DFT results

Crystal; Space group; Method; Result
Sc2ZrZnC; P4/mmm; PET-MAD-S 1.6 (machine-learned potential); highest zone-centre vibration of the computed cell 563.3 cm⁻¹
CdAgBi; P63mc; mBEEF; formation energy 0.05 eV per atom